Q: What does DFT (r2SCAN) give for a defect pair of a tellurium vacancy defect and a hydrogen interstitial defect in cubic CdTe (defect charge of +1) (remark: such values missed their lab check, which had only other elements)?
A: The initial-state Cd 3d binding-energy shift from the perfect crystal (mean over 2 atoms 5.0 Å from the defect's centre) is 0.15 eV and the initial-state Te 3d binding-energy shift from the perfect crystal (mean over 4 atoms 5.1 Å from the defect's centre) is 0.36 eV.